{"formula": "Zn2PN3", "sg": "Cmc21", "xc": "r2SCAN", "shear modulus G [GPa]": 105, "Young's modulus [GPa]": 266}
{"formula": "orthorhombic HfZrAlSi", "sg": "Amm2, #38", "xc": "PBEsol", "shear modulus G [GPa]": 78, "Young's modulus [GPa]": 196}
{"formula": "tetragonal Si3C", "sg": "P-4m2, #115", "xc": "r2SCAN+rVV10", "shear modulus G [GPa]": 94, "Young's modulus [GPa]": 228}
{"formula": "orthorhombic CdZn2WN4", "sg": "Pmn21, #31", "xc": "r2SCAN", "shear modulus G [GPa]": 57, "Young's modulus [GPa]": 152}
{"formula": "orthorhombic Sc2Cu2Si3", "sg": "Cmcm, #63", "xc": "r2SCAN", "shear modulus G [GPa]": 85, "Young's modulus [GPa]": 207}
{"formula": "Y3Zn2Al2Si4", "sg": "P63/mmc", "xc": "r2SCAN", "shear modulus G [GPa]": 61, "Young's modulus [GPa]": 149}
{"formula": "orthorhombic Ba4Bi2Cd2O10(O2)", "sg": "Amm2, #38", "xc": "r2SCAN+rVV10", "shear modulus G [GPa]": 37, "Young's modulus [GPa]": 99}
{"formula": "tetragonal Re2Fe3Si8", "sg": "I41/a, #88", "xc": "r2SCAN", "shear modulus G [GPa]": 139, "Young's modulus [GPa]": 344}
{"formula": "Ta8O", "sg": "I4/mmm", "xc": "r2SCAN", "shear modulus G [GPa]": 92, "Young's modulus [GPa]": 243}
{"formula": "WC-type ZrTe", "xc": "r2SCAN+rVV10", "shear modulus G [GPa]": 61, "Young's modulus [GPa]": 152}
{"formula": "orthorhombic Sc2OsC2", "sg": "Pnma, #62", "xc": "r2SCAN+rVV10", "shear modulus G [GPa]": 96, "Young's modulus [GPa]": 239}
{"formula": "Cu3In2AlO6", "sg": "C2/m", "xc": "r2SCAN", "shear modulus G [GPa]": 53, "Young's modulus [GPa]": 143}